Computed values

Au2CuF8 (No. 14) / r2SCAN+U / magnetisation 0.077 T
ScAs3O9 (Cc) / r2SCAN shifted to the HSE06 gap / refractive index at long wavelengths 1.71 / electronic permittivity 2.93 / refractive index at 589 nm 1.73 / birefringence at long wavelengths 0.026 / birefringence at 589 nm 0.027 / Abbe number 44
La4RhCu3 (Pmm2) / r2SCAN meta-GGA / magnetisation 0.026 T / spin polarisation at Fermi level -5 %
NiGa2O4 (P4122) / r2SCAN+U / gap slope with pressure 26.9 meV/GPa / calculated gap slope with log volume -5.73 eV / calculated least direct gap slope with log volume -5.91 eV / log moment slope with log volume 0.01 / hydrostatic bulk modulus 213 GPa